Calculated properties

formula; space group; case; functional; remark; substitution energy [eV]
TiZr2GeO8; P2, #3; Sb_{Ge} center, substituted fraction x = 1/4; WC; doubtful: it includes the strain energy of another functional's geometry; 1.8